DFT results

r2SCAN+rVV10 predicts that V substituting for Ta in ZrTaS2Te2 (space group P3m1) (1 in 4) has a density of states within about 0.4 eV of the Fermi level of 0.342 states/eV per atom, a spin polarisation near the Fermi level of 11.40 %, a net spin moment of the cell of 3.056 μB and a largest spin moment on one atom of 2.206 μB. r²SCAN gives the neutral Al_i defect in LaIr2Al3 (space group P6/mmm) (36-atom cell) a density of states within about 0.4 eV of the Fermi level of 0.492 states/eV per atom. vdW-DF2 gives YGe2 (space group Fddd) a density of states within about 0.4 eV of the Fermi level of 0.371 states/eV per atom. GGA-PBEsol gives the Au_Cu defect (site 1 of 3) in Ca3Cu4 (space group R-3) (1 in 16) a density of states within about 0.4 eV of the Fermi level of 0.458 states/eV per atom. SG4 predicts that CuInHfO4 (space group Pmc2_1) has a density of states within about 0.4 eV of the Fermi level of 0.198 states/eV per atom. r²SCAN predicts that ordered Mg0.25Zn0.75Pt (space group I4/mmm) has a density of states within about 0.4 eV of the Fermi level of 0.219 states/eV per atom. HSE gives the Sn_Al defect (site 1 of 3) in Cu4ZnAl3 (space group Pmma) (1 in 12) a density of states within about 0.4 eV of the Fermi level of 0.178 states/eV per atom. r2SCAN+D4+SOC predicts that the neutral Au_Ag defect (12-fold site) in Au8Ag3In2 (space group Cmmm) (26-atom cell) has a density of states within about 0.4 eV of the Fermi level of 0.300 states/eV per atom. GGA-PBEsol gives ordered ScTe0.5Se0.5(11-20) surface (space group P6_3/mmc) (5.8 Å film) a density of states within about 0.4 eV of the Fermi level of 0.688 states/eV per atom. SG4 predicts that Ti6MoW3Rh2 (space group I4mm) has a density of states within about 0.4 eV of the Fermi level of 0.965 states/eV per atom and an energy of mixing from Ti3Mo2Rh and Ti3W2Rh in the P4/mmm structure of 0.476 meV/atom. GGA-PBEsol predicts that CaZn2Al2 (space group I4/mmm) has a density of states within about 0.4 eV of the Fermi level of 0.350 states/eV per atom. GGA-PBEsol predicts that a neutral Si-on-Ti antisite (11-fold site) in Ti5Ge2Si (space group Fmmm) (32-atom cell) has a density of states within about 0.4 eV of the Fermi level of 0.950 states/eV per atom. r²SCAN predicts that a neutral Ir vacancy (site 1 of 3) in Hf4Ir3Cu (space group Pmm2) (32-atom cell) has a density of states within about 0.4 eV of the Fermi level of 0.602 states/eV per atom. OFR2 predicts that Bi substituting for Ge (next to 10 Mo) in Mo5Ge3 (space group C2/c) (1 in 12) has a density of states within about 0.4 eV of the Fermi level of 0.730 states/eV per atom. r²SCAN gives the neutral Sr_Cu defect in SrCuGe (space group P4/nmm) (24-atom cell) a density of states within about 0.4 eV of the Fermi level of 0.537 states/eV per atom. HSEsol predicts that Nb2PdPtGe2 (space group Pmc2_1) has a density of states within about 0.4 eV of the Fermi level of 0.422 states/eV per atom and an energy of mixing from NbPtGe and NbPdGe in the Pnma structure of -5.248 meV/atom.